| Compound | Space group | Functional | net magnetic moment μ [Bohr magnetons per atom] |
|---|---|---|---|
| Pd2Au7 | P-31m, trigonal | r²SCAN | 0.00 |
| Co3Pt5 | Cmmm | r²SCAN | 1.03 |